{"formula": "amorphous In-Ga-Zn oxide (In:Ga:Zn = 10:1:1)", "case": "In atom (bonded to 5 O; to 6 O without the defect; 2.61 Å from the defect) at interstitial H (charge +1; as a hydroxyl; nearest metals In at 2.5 Å, In at 2.6 Å, In at 2.6 Å, In at 2.9 Å and In at 3.1 Å)", "xc": "HSE06 on r2SCAN geometries", "remark": "such values missed their lab check, which had only other elements; a learned potential made the glass", "quadrupole coupling C_Q of ¹¹⁵In [MHz]": 158}
{"formula": "indium zinc oxide (amorphous, 2 In per 1 Zn)", "case": "In atom (bonded to 6 O at 2.14 to 2.21 Å), pristine, quenched model 1", "xc": "HSE06 on r2SCAN geometries", "remark": "such values missed their lab check, which had only other elements; a learned potential made the glass", "quadrupole coupling C_Q of ¹¹⁵In [MHz]": -87}
{"formula": "indium zinc oxide (amorphous, 1 In per 1 Zn)", "case": "In atom (bonded to 6 O; 3.94 Å from the defect) at an O vacancy holding one H (charge +1; as H on metal; the missing O was bonded to 1 In and 3 Zn; nearest metals Zn at 1.7 Å, In at 2.2 Å, Zn at 2.4 Å, Zn at 2.5 Å and In at 3.3 Å)", "xc": "LAK on r2SCAN geometries", "remark": "such values missed their lab check, which had only other elements; a learned potential made the glass; the sign means little, as η is near 1", "quadrupole coupling C_Q of ¹¹⁵In [MHz]": -116}
{"formula": "am-InGaZnO₄", "case": "In atom (bonded to 5 O; 1.90 Å from the defect) at an O vacancy (charge +2; the missing O was bonded to 2 In and 1 Zn; nearest metals In at 1.9 Å, In at 2.3 Å, Zn at 2.4 Å, Ga at 3.4 Å and Ga at 3.5 Å)", "xc": "LAK on r2SCAN geometries", "remark": "such values missed their lab check, which had only other elements; a learned potential made the glass; includes a lasting rearrangement of the glass", "quadrupole coupling C_Q of ¹¹⁵In [MHz]": -365}
{"formula": "am-In₂O₃", "case": "In atom (bonded to 6 O; 3.60 Å from the defect) at an O vacancy (charge +2; the missing O was bonded to 3 In; nearest metals In at 2.2 Å, In at 2.4 Å, In at 2.6 Å, In at 3.2 Å and In at 3.6 Å)", "xc": "LAK on r2SCAN geometries", "remark": "such values missed their lab check, which had only other elements; a learned potential made the glass", "quadrupole coupling C_Q of ¹¹⁵In [MHz]": 215}
{"formula": "amorphous multicomponent oxide with In, Ga and Zn cations in a mole ratio of 4:2:3", "case": "In atom (bonded to 5 O; 2.57 Å from the defect) at interstitial H (charge +1; as a hydroxyl; nearest metals In at 2.6 Å, In at 2.7 Å, Zn at 2.9 Å, In at 3.2 Å and In at 3.3 Å)", "xc": "HSE06 on r2SCAN geometries", "remark": "such values missed their lab check, which had only other elements; a learned potential made the glass", "quadrupole coupling C_Q of ¹¹⁵In [MHz]": 96}
{"formula": "amorphous multicomponent oxide with In, Ga and Zn cations in a mole ratio of 2:1:1", "case": "In atom (bonded to 6 O; 3.94 Å from the defect) at interstitial H (charge -1; as H on metal; nearest metals Ga at 1.6 Å, In at 2.1 Å, Ga at 2.9 Å, Ga at 3.3 Å and Ga at 3.7 Å)", "xc": "LAK on r2SCAN geometries", "remark": "such values missed their lab check, which had only other elements; a learned potential made the glass; usually not the lowest form at this charge; includes a lasting rearrangement of the glass", "quadrupole coupling C_Q of ¹¹⁵In [MHz]": -295}
{"formula": "amorphous multicomponent oxide with In, Ga and Zn cations in a mole ratio of 3:1:1", "case": "In atom (bonded to 5 O; 3.89 Å from the defect) at interstitial H (charge +1; as a hydroxyl; nearest metals In at 2.6 Å, In at 2.7 Å, Zn at 2.9 Å, In at 2.9 Å and In at 3.1 Å)", "xc": "HSE06 on r2SCAN geometries", "remark": "such values missed their lab check, which had only other elements; a learned potential made the glass", "quadrupole coupling C_Q of ¹¹⁵In [MHz]": -213}
{"formula": "amorphous multicomponent oxide with In, Ga and Zn cations in a mole ratio of 1:1:2", "case": "In atom (with a share of the trapped electrons; neighbours O at 2.12, 2.20, 2.26, 2.28 and 2.32 Å; nearest metal Ga at 2.93 Å; 3.22 Å from the defect) at interstitial H (charge -1; as a hydroxyl; nearest metals Zn at 2.3 Å, In at 2.5 Å, In at 2.8 Å, Zn at 2.8 Å and Ga at 3.1 Å)", "xc": "DFT (r2SCAN)", "remark": "such values missed their lab check, which had only other elements; a learned potential made the glass; it may ionize in a larger cell; metals trap two of the electrons, and in HSE06 such forms are almost never as stable as charge +1; includes a lasting rearrangement of the glass", "quadrupole coupling C_Q of ¹¹⁵In [MHz]": 93, "field-gradient asymmetry η": 0.55}
{"formula": "amorphous multicomponent oxide with In, Ga and Zn cations in a mole ratio of 4:1:1", "case": "In atom (bonded to 5 O at 2.08 to 2.28 Å), pristine, quenched model 2", "xc": "DFT (r2SCAN)", "remark": "such values missed their lab check, which had only other elements; a learned potential made the glass; the sign means little, as η is near 1", "quadrupole coupling C_Q of ¹¹⁵In [MHz]": -158, "field-gradient asymmetry η": 0.98}
{"formula": "amorphous In-Ga-Zn oxide (In:Ga:Zn = 2:3:1)", "case": "In atom (bonded to 6 O; 2.87 Å from the defect) at interstitial H (charge -1; as a hydroxyl; nearest metals Ga at 2.5 Å, Ga at 2.6 Å, Ga at 2.6 Å, In at 2.9 Å and In at 2.9 Å)", "xc": "DFT (r2SCAN)", "remark": "such values missed their lab check, which had only other elements; a learned potential made the glass; it may ionize in a larger cell; metals trap two of the electrons, and in HSE06 such forms are almost never as stable as charge +1; the sign means little, as η is near 1", "quadrupole coupling C_Q of ¹¹⁵In [MHz]": -151, "field-gradient asymmetry η": 0.96}
{"formula": "amorphous In-Ga-Zn oxide (In:Ga:Zn = 1:1:4)", "case": "In atom (with a share of the trapped electrons; neighbours O at 2.16, 2.24 and 2.33 Å; nearest metal Zn at 2.65 Å; 4.11 Å from the defect) at an O vacancy holding one H (charge -1; as H on metal; the missing O was bonded to 1 Ga and 3 Zn; nearest metals Ga at 1.7 Å, Zn at 2.0 Å, Zn at 2.5 Å, Zn at 2.6 Å and Zn at 3.3 Å)", "xc": "DFT (r2SCAN)", "remark": "such values missed their lab check, which had only other elements; a learned potential made the glass; it may ionize in a larger cell; metals trap two of the electrons, and in HSE06 such forms are almost never as stable as charge +1; includes a lasting rearrangement of the glass", "quadrupole coupling C_Q of ¹¹⁵In [MHz]": -365, "field-gradient asymmetry η": 0.13}
{"formula": "indium zinc oxide (amorphous, 5 In per 1 Zn)", "case": "In atom (bonded to 6 O at 2.04 to 2.39 Å), pristine, quenched model 1", "xc": "HSE06 on r2SCAN geometries", "remark": "such values missed their lab check, which had only other elements; a learned potential made the glass; the sign means little, as η is near 1", "quadrupole coupling C_Q of ¹¹⁵In [MHz]": -239}
{"formula": "amorphous In-Ga-Zn oxide (In:Ga:Zn = 2:1:2)", "case": "In atom (bonded to 6 O; 2.88 Å from the defect) at interstitial H (charge -1; as a hydroxyl; nearest metals Ga at 2.3 Å, In at 2.4 Å, In at 2.6 Å, Zn at 2.7 Å and In at 2.9 Å)", "xc": "DFT (r2SCAN)", "remark": "such values missed their lab check, which had only other elements; a learned potential made the glass; metals trap two of the electrons, and in HSE06 such forms are almost never as stable as charge +1", "quadrupole coupling C_Q of ¹¹⁵In [MHz]": 154, "field-gradient asymmetry η": 0.30}
{"formula": "amorphous multicomponent oxide with In, Ga and Zn cations in a mole ratio of 1:2:1", "case": "In atom (neighbours O at 2.02, 2.05, 2.23, 2.29, 2.33 and 2.60 Å; nearest metal Ga at 3.24 Å; 2.66 Å from the defect) at interstitial H (charge +1; as a hydroxyl; nearest metals Ga at 2.5 Å, In at 2.7 Å, Zn at 2.7 Å, In at 2.9 Å and Ga at 2.9 Å)", "xc": "DFT (r2SCAN)", "remark": "such values missed their lab check, which had only other elements; a learned potential made the glass", "quadrupole coupling C_Q of ¹¹⁵In [MHz]": -402, "field-gradient asymmetry η": 0.30}
{"formula": "amorphous multicomponent oxide with In, Ga and Zn cations in a mole ratio of 3:1:2", "case": "In atom (bonded to 6 O; 3.87 Å from the defect) at interstitial H (charge -1; as H on metal; nearest metals In at 1.8 Å, In at 2.1 Å, Zn at 2.6 Å, Ga at 3.1 Å and In at 3.2 Å)", "xc": "DFT (r2SCAN)", "remark": "such values missed their lab check, which had only other elements; a learned potential made the glass; usually not the lowest form at this charge", "quadrupole coupling C_Q of ¹¹⁵In [MHz]": 63, "field-gradient asymmetry η": 0.61}
{"formula": "amorphous multicomponent oxide with In, Ga and Zn cations in a mole ratio of 2:2:1", "case": "In atom (neighbours O at 2.12, 2.16, 2.16 and 2.18 Å; H at 1.75 Å; nearest metal Ga at 3.24 Å; 1.75 Å from the defect) at interstitial H (charge -1; as H on metal; nearest metals In at 1.7 Å, Ga at 2.5 Å, Ga at 2.6 Å, Zn at 3.2 Å and Ga at 3.3 Å)", "xc": "HSE06 on r2SCAN geometries", "remark": "such values missed their lab check, which had only other elements; a learned potential made the glass; usually not the lowest form at this charge; includes a lasting rearrangement of the glass", "quadrupole coupling C_Q of ¹¹⁵In [MHz]": -398, "field-gradient asymmetry η": 0.36}
{"formula": "amorphous In-Ga oxide (In:Ga = 1:1)", "case": "In atom (bonded to 5 O; to 6 O without the defect; 2.74 Å from the defect) at interstitial H (charge -1; as a hydroxyl; nearest metals Ga at 2.4 Å, In at 2.6 Å, In at 2.7 Å, Ga at 2.8 Å and Ga at 2.9 Å)", "xc": "LAK on r2SCAN geometries", "remark": "such values missed their lab check, which had only other elements; a learned potential made the glass; the structure isn't a minimum in HSE06; metals trap two of the electrons, and in HSE06 such forms are almost never as stable as charge +1; includes a lasting rearrangement of the glass", "quadrupole coupling C_Q of ¹¹⁵In [MHz]": -299}
{"formula": "amorphous In-Ga-Zn oxide (In:Ga:Zn = 5:1:6)", "case": "In atom (bonded to 5 O at 2.08 to 2.18 Å), defect-free, quenched sample 2", "xc": "HSE06 on r2SCAN geometries", "remark": "such values missed their lab check, which had only other elements; a learned potential made the glass", "quadrupole coupling C_Q of ¹¹⁵In [MHz]": 185}
{"formula": "amorphous In-Ga-Zn oxide (In:Ga:Zn = 1:3:6)", "case": "In atom (bonded to 6 O; 3.81 Å from the defect) at an O vacancy (charge +2; the missing O was bonded to 2 Ga and 1 Zn; nearest metals Ga at 1.8 Å, Zn at 2.0 Å, Ga at 2.7 Å, Zn at 3.0 Å and Zn at 3.5 Å)", "xc": "LAK on r2SCAN geometries", "remark": "such values missed their lab check, which had only other elements; a learned potential made the glass; includes a lasting rearrangement of the glass", "quadrupole coupling C_Q of ¹¹⁵In [MHz]": -184}